## tetragonal Mg2CoF6 in P42/mnm, #136
PBE0 results
Eg^PBE0: 6.08 eV

## Ac2MgSiO6 in P63mc
PBE0 results
Eg^PBE0: 6.58 eV